Simulation summary

| crystal | symmetry | system | functional | remark | result |
|---|---|---|---|---|---|
| tetragonal Ru2Ge3 | - | Ag_Ru defect (site 1 of 3), 1 in 16 | DFT-r2SCAN | - | a 5.777 angstrom; c lattice constant 9.264 angstrom; mean distance between the dopant and its 6 nearest neighbours 2.590 angstrom; lattice volume change on a per-atom basis 1.298 % |
| monoclinic ordered RbPt2Se0.5S2.5 | Cm | - | DFT-PBEsol | - | formation energy per atom -0.70 eV per atom |
| (100)-oriented orthorhombic Ru3Ga2Al surface | Cmmm | 4.2 Å film | r2SCAN+SOC | - | electron work function 4.65 eV |
| W2Pt2AgAu | Imma | - | EAM (force field) | - | Hill-averaged shear modulus GH 30.23 GPa; Hill-averaged Young's modulus 84.96 GPa; highest phonon frequency at q = 0 for the cell used in the calculation 170.5 cm^-1; enthalpy of mixing ΔH_mix from the P4/nmm end members WPtAg and WPtAu -3.978 meV atom⁻¹; Voigt-Reuss-Hill Poisson ratio ν_VRH 0.405; longitudinal sound velocity vl (polycrystalline) 3.248 km/s |
| (110)-oriented tetragonal Fe4Co3PtNi2 surface | P4mm | 6.0 Å film | DFT-HSE06 | doubtful | spin polarization near EF -31.78 % |
| In2Ga3P5 | I-4m2 | (100) surface, 7.9 Å film | DFT-PBEsol | - | E_vac − E_VBM 5.19 eV |
| monoclinic ordered Hf0.5Zr0.5SSe | P2/m | Hf_i× defect, 24-atom cell, from the pure elements | optB86b-vdW | doubtful: it includes the strain energy of another functional's geometry | formation enthalpy -1.66 eV |
| stannite Cu2CdSnSe4 | I-42m | vanadium substituting for copper, 1 in 8 | DFT-PBEsol | doubtful: the moment doesn't fit the electron count, so bands are partly filled on this k-mesh | total magnetic moment per cell 2.599 μ_B; largest atomic spin magnetic moment 2.007 μ_B |
| monoclinic BaAg2SiS2Te2 | C2 | - | DFT-r2SCAN | - | calculated electronic band gap 1.10 eV |
| tetragonal Y3ZnAl2 | P4/mmm | O_i× defect, 24-atom cell, from the pure elements | MACE-MPA-0 (machine-learned potential) | - | formation enthalpy -4.67 eV |
| (110)-oriented tetragonal MoPt5Cu4 surface | P4/mmm | 7.8 Å film | EAM (force field) | - | surface energy 2.39 J m⁻² |
| (10-10)-oriented hexagonal SrIn5 surface | P6/mmm | 17.9 Å film | DFT-PBEsol | - | electron work function 4.06 eV |
| (100)-oriented tetragonal Ru4Ir4Ni surface | I4/mmm | 8.0 Å film | r2SCAN+rVV10 | - | electron work function 4.69 eV |
| orthorhombic Ru7CoAl8 | Cmmm | Co_Al× defect (next to 8 Ru), 32-atom cell, from the pure elements | DFT-HSE06 | doubtful: it includes the strain energy of another functional's geometry | formation enthalpy 0.90 eV |
| (11-20)-oriented rhombohedral Cs3GaF6 surface | R-3 | 6.7 Å film | DFT-r2SCAN | - | calculated direct gap Eg,dir 5.947 eV |
| ZnHfN2 | R-3m | - | DFT-PBEsol | - | single-crystal elastic constant C44 -4.26 GPa |
| orthorhombic Co2Pd2Ni3 | Imm2 | - | r2SCAN+rVV10 | - | DOS within ~0.2 eV of EF 0.898 states/eV per atom; spin polarization near EF -71.10 %; largest atomic spin magnetic moment 2.140 μ_B |
| CaTlSbCl6 | P312 | (11-20) surface, 3.5 Å film | HSEsol | - | calculated electronic band gap 3.22 eV |
| (100)-oriented monoclinic Zr2Ta2WC5 surface | C2/m | 18.4 Å film | vdW-DF3-opt2 | - | DOS within ~0.2 eV of EF 0.318 states/eV per atom |
| rhombohedral Sc4IrNi2 | R-3m | - | DFT-HSE06 | - | DOS within ~0.4 eV of EF 0.425 states/eV per atom |
| Cs2CdNiF6 | Fm-3m | - | LDA+U | not the ground state | magnetic moment 0.20 μ_B/atom |
| (100)-oriented tetragonal BaMnRhP2 surface | I-4m2 | 3.9 Å film | DFT-PBEsol | - | magnetic moment 0.65 μ_B/atom |
| triclinic MnVP2O8F2 | P-1 | Vac_O× defect (site 2 of 4), 28-atom cell | CAM-B3LYP | - | calculated width of the largest electronic gap close to EF 6.472 eV; calculated HOMO-LUMO gap 6.472 eV; total magnetic moment per cell 10 μ_B; largest atomic spin magnetic moment 3.445 μ_B |
| HfZrS2Te2 | C2/m | - | r2SCAN+SOC | doubtful: it includes the strain energy of another functional's geometry | formation energy per atom -1.40 eV per atom |